We ran r2SCAN with semicore states on an O atom (bonded to 1 In, 1 Ga and 2 Zn at 1.86 to 2.34 Å) in low-density amorphous InGaZnO4 (5.24 g/cm³) (pristine structure from quench run 5) (remark: such values missed their lab check; a learned potential made the glass) and found that its ¹⁷O quadrupolar coupling constant C_Q is 3.97 MHz.